Simulation summary

hydroxylated anatase TiO2(001), with 4.7 terminal OH per nm², reaction OH* + N2H4 → NHNH2* + H2O (surface group's replacement), 1.28 nm² cell | r2SCAN+rVV10 | Ti-N bond length of the newly formed bond in the product: 1.89 Å
AlN(10-10), with one NH2 on each top Al and one H on each top N, reaction N-H* + Ti(NMe2)4 → N-Ti(NMe2)3* + HNMe2 (first ligand exchange), 0.93 nm² cell | r2SCAN+rVV10 (remark: other bonds change too) | length of the newly formed Ti–N bond in the product: 2.06 Å